Cs$_{4}$La$_{3}$PaSe$_{8}$ (R-3m) by r2SCAN+rVV10 -> states at the Fermi level per eV per atom of its element (La 5d) 0.67, states at the Fermi level per eV per atom of its element (La 4f) 0.041, states at the Fermi level per eV per atom of its element (Pa 6d) 0.59, states at the Fermi level per eV per atom of its element (Pa 5f) 2.44, states at the Fermi level per eV per atom of its element (Se 4p) 0.038
Cu$_{12}$AuGa$_{3}$ (P4/mmm) by r²SCAN -> states at the Fermi level per eV per atom of its element (Cu 3d) 0.097, states at the Fermi level per eV per atom of its element (Au 5d) 0.082, states at the Fermi level per eV per atom of its element (Ga 4s) 0.082, states at the Fermi level per eV per atom of its element (Ga 4p) 0.45
Ho$_{5}$Ir$_{2}$ (C2/c) by r²SCAN -> states at the Fermi level per eV per atom of its element (Ho 5d) 0.92, states at the Fermi level per eV per atom of its element (Ir 5d) 0.19
Ru$_{5}$Ir$_{3}$ (Cmmm) by r²SCAN -> states at the Fermi level per eV per atom of its element (Ru 4d) 0.93, states at the Fermi level per eV per atom of its element (Ir 5d) 0.60
Sr$_{2}$InSnN (P2$_{1}$/m) by r2SCAN+rVV10 -> states at the Fermi level per eV per atom of its element (Sr 4d) 0.046, states at the Fermi level per eV per atom of its element (In 5s) 0.005, states at the Fermi level per eV per atom of its element (In 5p) 0.068, states at the Fermi level per eV per atom of its element (Sn 5s) 0.00, states at the Fermi level per eV per atom of its element (Sn 5p) 0.019, states at the Fermi level per eV per atom of its element (N 2p) 0.011
Sr$_{3}$Mg$_{2}$In$_{7}$ (R-3m) by r²SCAN -> states at the Fermi level per eV per atom of its element (Sr 4d) 0.42, states at the Fermi level per eV per atom of its element (In 5s) 0.095, states at the Fermi level per eV per atom of its element (In 5p) 0.36
CH$_{3}$NH$_{3}$InI$_{3}$ (Pm) by r2SCAN+rVV10 -> states at the Fermi level per eV per atom of its element (N 2p) 0.001, states at the Fermi level per eV per atom of its element (H 1s) 0.001, states at the Fermi level per eV per atom of its element (In 5s) 0.41, states at the Fermi level per eV per atom of its element (In 5p) 0.10, states at the Fermi level per eV per atom of its element (C 2p) 0.001, states at the Fermi level per eV per atom of its element (I 5p) 0.15
Sr3Pd2Cu2Ge4 (Immm) by r²SCAN -> states at the Fermi level per eV per atom of its element (Sr 4d) 0.49, states at the Fermi level per eV per atom of its element (Pd 4d) 0.38, states at the Fermi level per eV per atom of its element (Cu 3d) 0.10, states at the Fermi level per eV per atom of its element (Ge 4s) 0.024, states at the Fermi level per eV per atom of its element (Ge 4p) 0.60
Pd$_{4}$Pt$_{2}$Ga (P1) by r²SCAN -> states at the Fermi level per eV per atom of its element (Pd 4d) 0.92, states at the Fermi level per eV per atom of its element (Pt 5d) 1.32, states at the Fermi level per eV per atom of its element (Ga 4s) 0.084, states at the Fermi level per eV per atom of its element (Ga 4p) 0.16
TiNi12 (I4/mmm) by r²SCAN -> states at the Fermi level per eV per atom of its element (Ti 3d) 0.84, states at the Fermi level per eV per atom of its element (Ni 3d) 1.19
La4Ge2N (Cmce) by r²SCAN -> states at the Fermi level per eV per atom of its element (La 5d) 0.81, states at the Fermi level per eV per atom of its element (La 4f) 0.088, states at the Fermi level per eV per atom of its element (Ge 4s) 0.009, states at the Fermi level per eV per atom of its element (Ge 4p) 0.15, states at the Fermi level per eV per atom of its element (N 2p) 0.039
Y4IrGe8 (Pmm2) by r²SCAN -> states at the Fermi level per eV per atom of its element (Y 4d) 0.41, states at the Fermi level per eV per atom of its element (Ir 5d) 0.49, states at the Fermi level per eV per atom of its element (Ge 4s) 0.021, states at the Fermi level per eV per atom of its element (Ge 4p) 0.27
LaNi$_{5}$H$_{7}$ (P6$_{3}$mc) by r²SCAN -> states at the Fermi level per eV per atom of its element (La 5d) 0.31, states at the Fermi level per eV per atom of its element (La 4f) 0.059, states at the Fermi level per eV per atom of its element (Ni 3d) 0.61, states at the Fermi level per eV per atom of its element (H 1s) 0.062
SrMg$_{2}$GaGe (I4mm) by r²SCAN -> states at the Fermi level per eV per atom of its element (Sr 4d) 0.26, states at the Fermi level per eV per atom of its element (Ga 4s) 0.024, states at the Fermi level per eV per atom of its element (Ga 4p) 0.60, states at the Fermi level per eV per atom of its element (Ge 4s) 0.018, states at the Fermi level per eV per atom of its element (Ge 4p) 0.20
Rh2CuAl4 (P4/mmm) by r²SCAN -> states at the Fermi level per eV per atom of its element (Rh 4d) 0.46, states at the Fermi level per eV per atom of its element (Cu 3d) 0.13, states at the Fermi level per eV per atom of its element (Al 3p) 0.33
TiCuZnGa (Pmmm) by r²SCAN -> states at the Fermi level per eV per atom of its element (Ti 3d) 1.44, states at the Fermi level per eV per atom of its element (Cu 3d) 0.22, states at the Fermi level per eV per atom of its element (Zn 3d) 0.012, states at the Fermi level per eV per atom of its element (Ga 4s) 0.012, states at the Fermi level per eV per atom of its element (Ga 4p) 0.30
NbZnGa (P4/nmm) by r²SCAN -> states at the Fermi level per eV per atom of its element (Nb 4d) 0.40, states at the Fermi level per eV per atom of its element (Zn 3d) 0.006, states at the Fermi level per eV per atom of its element (Ga 4s) 0.007, states at the Fermi level per eV per atom of its element (Ga 4p) 0.050
La$_{2}$IrPdGe$_{4}$ (Amm2) by r²SCAN -> states at the Fermi level per eV per atom of its element (La 5d) 0.56, states at the Fermi level per eV per atom of its element (La 4f) 0.089, states at the Fermi level per eV per atom of its element (Ir 5d) 0.44, states at the Fermi level per eV per atom of its element (Pd 4d) 0.31, states at the Fermi level per eV per atom of its element (Ge 4s) 0.069, states at the Fermi level per eV per atom of its element (Ge 4p) 0.33
ordered Sr$_{0.5}$Ca$_{0.5}$ZnSn (P-3m1) by r²SCAN -> states at the Fermi level per eV per atom of its element (Sr 4d) 0.11, states at the Fermi level per eV per atom of its element (Ca 3d) 0.19, states at the Fermi level per eV per atom of its element (Zn 3d) 0.002, states at the Fermi level per eV per atom of its element (Sn 5s) 0.003, states at the Fermi level per eV per atom of its element (Sn 5p) 0.059
WRu3 (I4/mmm) by r²SCAN -> states at the Fermi level per eV per atom of its element (W 5d) 0.41, states at the Fermi level per eV per atom of its element (Ru 4d) 0.80
Ca$_{5}$Pd$_{4}$Zn (P4/mmm) by r²SCAN -> states at the Fermi level per eV per atom of its element (Ca 3d) 0.21, states at the Fermi level per eV per atom of its element (Pd 4d) 0.081, states at the Fermi level per eV per atom of its element (Zn 3d) 0.004
Hf$_{3}$Ru$_{4}$P$_{4}$ (Immm) by r²SCAN -> states at the Fermi level per eV per atom of its element (Hf 5d) 0.45, states at the Fermi level per eV per atom of its element (Ru 4d) 0.58, states at the Fermi level per eV per atom of its element (P 3p) 0.13
LaNiAsN (P4/nmm) by r²SCAN -> states at the Fermi level per eV per atom of its element (La 5d) 0.26, states at the Fermi level per eV per atom of its element (La 4f) 0.078, states at the Fermi level per eV per atom of its element (Ni 3d) 0.57, states at the Fermi level per eV per atom of its element (As 4s) 0.031, states at the Fermi level per eV per atom of its element (As 4p) 0.23, states at the Fermi level per eV per atom of its element (N 2p) 0.089
LaY$_{2}$ScSe$_{4}$ (P2/m) by r²SCAN -> states at the Fermi level per eV per atom of its element (La 5d) 0.77, states at the Fermi level per eV per atom of its element (La 4f) 0.24, states at the Fermi level per eV per atom of its element (Y 4d) 0.80, states at the Fermi level per eV per atom of its element (Sc 3d) 1.46, states at the Fermi level per eV per atom of its element (Se 4p) 0.075
Cu$_{3}$GaTe$_{4}$ (R3m) by r2SCAN+rVV10 -> states at the Fermi level per eV per atom of its element (Cu 3d) 0.38, states at the Fermi level per eV per atom of its element (Ga 4s) 0.057, states at the Fermi level per eV per atom of its element (Ga 4p) 0.072, states at the Fermi level per eV per atom of its element (Te 5s) 0.017, states at the Fermi level per eV per atom of its element (Te 5p) 0.68
Ba$_{2}$PtSn$_{3}$ (Fmmm) by r²SCAN -> states at the Fermi level per eV per atom of its element (Ba 5d) 0.45, states at the Fermi level per eV per atom of its element (Pt 5d) 0.35, states at the Fermi level per eV per atom of its element (Sn 5s) 0.016, states at the Fermi level per eV per atom of its element (Sn 5p) 0.49
Zr$_{2}$CuAs$_{3}$ (P-4m2) by r²SCAN -> states at the Fermi level per eV per atom of its element (Zr 4d) 0.39, states at the Fermi level per eV per atom of its element (Cu 3d) 0.14, states at the Fermi level per eV per atom of its element (As 4s) 0.006, states at the Fermi level per eV per atom of its element (As 4p) 0.22
Sc4P3S (Cmmm) by r²SCAN -> states at the Fermi level per eV per atom of its element (Sc 3d) 0.35, states at the Fermi level per eV per atom of its element (P 3p) 0.060, states at the Fermi level per eV per atom of its element (S 3p) 0.044
Zr2NbBi (P4/mmm) by r²SCAN -> states at the Fermi level per eV per atom of its element (Zr 4d) 0.57, states at the Fermi level per eV per atom of its element (Nb 4d) 0.73, states at the Fermi level per eV per atom of its element (Bi 6s) 0.039, states at the Fermi level per eV per atom of its element (Bi 6p) 0.18
gallium (Cmcm) by r²SCAN -> states at the Fermi level per eV per atom of its element (Ga 4s) 0.079, states at the Fermi level per eV per atom of its element (Ga 4p) 0.22
Y$_{2}$ZnSb (Amm2) by r2SCAN+rVV10 -> states at the Fermi level per eV per atom of its element (Y 4d) 1.04, states at the Fermi level per eV per atom of its element (Zn 3d) 0.015, states at the Fermi level per eV per atom of its element (Sb 5s) 0.006, states at the Fermi level per eV per atom of its element (Sb 5p) 0.064
YVFe$_{11}$ (Imm2) by r²SCAN -> states at the Fermi level per eV per atom of its element (Y 4d) 0.26, states at the Fermi level per eV per atom of its element (V 3d) 0.40, states at the Fermi level per eV per atom of its element (Fe 3d) 0.34